Computed values

We ran LDA on Ga3AlAs2Sb2 [R3m] (-2% uniaxial strain along [1-100]) and found that its volume per atom is 24.9 Å³/atom.